DFT results

Formula & Space group & System & Theory & Calculated band gap bowing parameter [eV] \\
\hline
Cu1.5Ag1.5AsS4 & Pmn21 & random alloy & DFT-HSE06 & 0.50 \\
Sb$_{1.533}$Bi$_{0.467}$Te$_{3}$ & #166 & chemically disordered alloy & DFT-HSE06 & 0.17 \\
PbPo$_{0.257}$Se$_{0.743}$ & #225 & chemically disordered alloy & DFT-HSE06 & 0.02 \\
Sb$_{0.533}$Bi$_{1.467}$Te$_{3}$ & #166 & chemically disordered alloy & DFT-HSE06 & 0.17 \\
Cu2.25Ag0.75AsS4 & Pmn21 & random alloy & DFT-HSE06 & 0.62 \\
PbS$_{0.111}$Se$_{0.889}$ & #225 & chemically disordered alloy & DFT-HSE06 & 0.00 \\